Simulation summary

| Formula | System | Functional | Remark | IR intensity per cell from the dynamic dipole normal to the surface [km/mol] |
|---|---|---|---|---|
| amorphous SiO2 with 4.1 OH/nm² | band of the C-H stretch of CH2 bonded to C and N (mixed with the antisymmetric C-H stretch of CH2 bonded to two C; the highest in wavenumber of 3 such; 2 modes per cell) at the reacting site after the step O-H* + SiMe3(NC4H8) → O-SiMe2(NC4H8)* + CH4, in-plane cell area of 1.5 nm² | rev-vdW-DF2 | not checked against measurements; one small patch, and a learned potential made the glass; the product may have lower forms | 1.8 |
| clean Si(100)-p(2×2) with buckled dimers | band of the skeletal bend at CH bonded to two C and Hf (the lower in wavenumber of 2 such; 2 modes per cell) at the reacting site after the step HfCp(NMe2)3 → Hf(C5H5)(NMe2)2* + NMe2*, in-plane cell area of 1.2 nm² | rev-vdW-DF2 | not checked against measurements; the product may have lower forms | 0.0 |
| (0001) face of beta-Si3N4 carrying 6.0 NH2 sites and 6.0 NH sites per nm² | band of the N-H stretch of hydrogen-bonded NH2 bonded to Si (the lower in wavenumber of 2 such; one mode per cell) at the reacting site before the step N-Hf(NH2)(NMe2)2* + NH3 → N-Hf(NH2)2(NMe2)* + HNMe2 (earlier: Hf(NMe2)4 binds at N-H and loses NMe2 as HNMe2, then NH3 replaces the grafted group's NMe2 with NH2, releasing HNMe2), in-plane cell area of 1.5 nm² | r2SCAN+rVV10 | not checked against measurements | 89 |